Calculated properties

amorphous InGaZnO4 (cooled at 3 K/ps), O atom (bonded to 1 In and 2 Ga; to 1 In, 2 Ga and 1 Zn without the defect; 3.84 Å from the defect) at interstitial H (charge -1; as a hydroxyl; nearest metals Ga at 2.4 Å, In at 2.6 Å, Ga at 2.7 Å, Ga at 2.9 Å and Zn at 3.1 Å) by r²SCAN (remark: not checked against measurements; a learned potential made the glass; metals trap two of the electrons, and in HSE06 such forms are almost never as stable as charge +1; without the cell's charged background, about 0.2 eV higher per unit of positive charge; with the core hole its sign may differ) → initial-state O 1s core-level shift (CLS) from the mean O binding energy in the defect-free film -0.31 eV, initial-state contribution to the O 1s binding energy shift, referenced to the same atom with no defect present -0.60 eV